rhombohedral LaBi2Te4I [R3m]
functional: optB86b-vdW
formation energy: -0.6 eV per atom

Cu2Ti2GeO8 [C2/m]
functional: r²SCAN+U
calculated band gap: 2.1 eV

rhombohedral Mg3NiSi2O8 [R-3m], temperature: 300
functional: r²SCAN+U
remark: without scattering by spins
lattice thermal conductivity in its best direction at 300 K by the Boltzmann equation in r2SCAN+U: 25.41 W/(m K)
mean lattice thermal conductivity with one isotope of each element at 300 K by the Boltzmann equation in r2SCAN+U: 26.25 W/(m K)
lattice thermal conductivity along a at 300 K by the Boltzmann equation in r2SCAN+U: 25.41 W/(m K)
lattice thermal conductivity along b at 300 K by the Boltzmann equation in r2SCAN+U: 25.41 W/(m K)
lattice thermal conductivity along c at 300 K by the Boltzmann equation in r2SCAN+U: 25.34 W/(m K)

orthorhombic calcium pyroarsenate [Imma]
functional: HSE06
calculated band gap: 3.1 eV

cubic ZrIrSb [F-43m], carriers: holes
functional: a model fitted to full electron-phonon transport (PBEsol, on bands fitted to HSE06's, with spin-orbit coupling)
best power factor with holes, as a mean over directions, by a model fitted to full matrix elements: 21 μW/(cm K²)

orthorhombic CuNb2HS4 [Pmma]
functional: HSE06+D3
calculated band gap: 1.0 eV

LiLaMg2 [Fm-3m]
functional: r2SCAN
density: 3.03 g/cm³
energy above competing phases: 88 meV/atom
cohesive energy: 2.26 eV/atom
states at Fermi level: 0.44 per eV per atom

tetragonal Fe2Rh [I4/mmm], (105)-oriented surface
functional: r2SCAN
work function: 4.3 eV

trigonal Y2InBi3 [P-3m1], (0001)-oriented surface
functional: r2SCAN
surface energy: 0.2 J/m²

tetragonal Ca2PtH2 [I4/mmm]
functional: HSE06
net magnetic moment: 0.0 μB per atom

cubic NiGaGe [F-43m]
functional: r2SCAN
formation energy: -0.3 eV per atom

BiAsO3 [Pna21]
functional: r2SCAN
electronic permittivity: 4.88

orthorhombic Hf3C2N [Immm], spin-orbit: if heavy
functional: the bands' velocities (r²SCAN, with PBEsol's spin-orbit correction)
plasma energy in r2SCAN, with any correction for spin-orbit coupling: 5.80 eV

monoclinic gallium borate [P21]
functional: r2SCAN
net magnetic moment: 0.0 μB per atom

rhombohedral Cu3TaTe3S [R3m], temperature: 300
functional: Boltzmann equation in PET-MAD, on a structure that the potential relaxed and DFT didn't
mean lattice thermal conductivity at 300 K by the Boltzmann equation in a learned potential: 4.96 W/(m K)
lattice thermal conductivity in its best direction at 300 K by the Boltzmann equation in a learned potential: 5.03 W/(m K)
lattice thermal conductivity in its worst direction at 300 K by the Boltzmann equation in a learned potential: 4.93 W/(m K)
ratio of the best direction's lattice thermal conductivity to the worst's at 300 K by the Boltzmann equation in a learned potential: 1.02
mean lattice thermal conductivity with one isotope of each element at 300 K by the Boltzmann equation in a learned potential: 5.04 W/(m K)
mean width of the phonons, as a share of their frequency, at 300 K by the Boltzmann equation in a learned potential: 2.10 %

cubic Ta8CN7 [Fm-3m]
functional: r2SCAN
redness a* less yellowness b*: 0.0